PaInTlCl₆ [No. 163] / r²SCAN+rVV10 / distance between the nearest protactinium and chlorine atoms 2.65 angstrom / distance between the nearest indium and chlorine atoms 3.15 angstrom / distance between the nearest thallium and chlorine atoms 3.17 angstrom
WLiFrO₄ [No. 82] / r²SCAN+U / distance between the nearest tungsten and oxygen atoms 1.78 angstrom / distance between the nearest lithium and oxygen atoms 1.91 angstrom / distance between the nearest francium and oxygen atoms 3.30 angstrom
ScBaLiBr₆ [No. 163] / r²SCAN+rVV10 / distance between the nearest scandium and bromine atoms 2.65 angstrom / distance between the nearest lithium and bromine atoms 2.71 angstrom / distance between the nearest barium and bromine atoms 3.20 angstrom
Ag₄CuMg₃ [No. 139] / DFT-r2SCAN / distance between the nearest copper and silver atoms 2.76 angstrom / distance between the nearest magnesium and silver atoms 2.76 angstrom
TmBa₂O₃Cl [No. 129] / DFT-r2SCAN / distance between the nearest thulium and oxygen atoms 2.10 angstrom / distance between the nearest barium and oxygen atoms 2.53 angstrom / distance between the nearest thulium and chlorine atoms 3.06 angstrom
Ca3ZnO4 [Cmmm] / DFT-r2SCAN / distance between the nearest zinc and oxygen atoms 2.26 angstrom / distance between the nearest calcium and oxygen atoms 2.33 angstrom
Co₄Gd₈Ba₅O₂₁ [No. 87] / r²SCAN+U / distance between the nearest cobalt and oxygen atoms 2.01 angstrom / distance between the nearest gadolinium and oxygen atoms 2.32 angstrom / distance between the nearest barium and oxygen atoms 2.67 angstrom
V₂Ti₂AlS₈ [No. 44] / DFT-r2SCAN / distance between the nearest aluminum and sulfur atoms 2.28 angstrom / distance between the nearest titanium and sulfur atoms 2.31 angstrom / distance between the nearest vanadium and sulfur atoms 2.36 angstrom
C₁₇H₁₄ClIO₂S [No. 2] / r²SCAN+rVV10 / distance between the nearest carbon and hydrogen atoms 1.08 angstrom / distance between the nearest carbon and oxygen atoms 1.37 angstrom / NN C–C separation 1.38 angstrom / distance between the nearest oxygen and sulfur atoms 1.50 angstrom / distance between the nearest carbon and chlorine atoms 1.73 angstrom / distance between the nearest carbon and iodine atoms 2.10 angstrom
WK₅O₆ [No. 12] / DFT-r2SCAN / distance between the nearest tungsten and oxygen atoms 1.94 angstrom / distance between the nearest potassium and oxygen atoms 2.60 angstrom
ZrNpS₄ [No. 12] / r²SCAN+rVV10 / distance between the nearest zirconium and sulfur atoms 2.56 angstrom / distance between the nearest neptunium and sulfur atoms 2.69 angstrom
Hg₂SBrCl [No. 12] / r²SCAN+rVV10 / distance between the nearest mercury and sulfur atoms 2.37 angstrom / distance between the nearest mercury and bromine atoms 2.47 angstrom / distance between the nearest mercury and chlorine atoms 2.53 angstrom
Mg2MnWO6 [P21/c] / r²SCAN+U / distance between the nearest tungsten and oxygen atoms 1.90 angstrom / distance between the nearest manganese and oxygen atoms 2.03 angstrom / distance between the nearest magnesium and oxygen atoms 2.04 angstrom
SnRh₂La₅ [No. 140] / DFT-r2SCAN / distance between the nearest lanthanum and rhodium atoms 2.96 angstrom / distance between the nearest lanthanum and tin atoms 3.46 angstrom
CuLa₄Se₃ [No. 13] / r²SCAN+rVV10 / distance between the nearest lanthanum and copper atoms 3.01 angstrom / distance between the nearest lanthanum and selenium atoms 3.03 angstrom
SrNiCu2 [R-3m] / DFT-r2SCAN / distance between the nearest nickel and copper atoms 2.40 angstrom / distance between the nearest strontium and copper atoms 2.94 angstrom
MnK₂Cl₄F₂ [No. 12] / r²SCAN+U / distance between the nearest manganese and fluorine atoms 1.81 angstrom / distance between the nearest manganese and chlorine atoms 2.30 angstrom / distance between the nearest potassium and fluorine atoms 2.74 angstrom
CaY5Ag4 [P4/mmm] / DFT-r2SCAN / distance between the nearest yttrium and silver atoms 3.09 angstrom / NN Ca–Ca separation 3.63 angstrom
C₇H₉NO [No. 14] / r²SCAN+rVV10 / distance between the nearest hydrogen and nitrogen atoms 1.02 angstrom / distance between the nearest hydrogen and oxygen atoms 1.02 angstrom / distance between the nearest carbon and hydrogen atoms 1.08 angstrom / distance between the nearest carbon and oxygen atoms 1.37 angstrom / NN C–C separation 1.39 angstrom
Zn₄Pt₃Ni [No. 139] / DFT-r2SCAN / distance between the nearest nickel and zinc atoms 2.60 angstrom / distance between the nearest platinum and zinc atoms 2.60 angstrom
TlHSeO₃ [No. 2] / DFT-r2SCAN / distance between the nearest hydrogen and oxygen atoms 1.00 angstrom / distance between the nearest selenium and oxygen atoms 1.67 angstrom / distance between the nearest thallium and oxygen atoms 2.75 angstrom
Cs3Li2ScBr8 [P-3m1] / r²SCAN+rVV10 / distance between the nearest lithium and bromine atoms 2.32 angstrom / distance between the nearest scandium and bromine atoms 2.64 angstrom / distance between the nearest cesium and bromine atoms 3.35 angstrom
FrNiVF6 [Imma] / r²SCAN+U / distance between the nearest vanadium and fluorine atoms 1.91 angstrom / distance between the nearest nickel and fluorine atoms 1.97 angstrom / distance between the nearest francium and fluorine atoms 3.10 angstrom
BaP₁₅ [No. 2] / r²SCAN+rVV10 / NN P–P separation 2.16 angstrom / distance between the nearest barium and phosphorus atoms 3.23 angstrom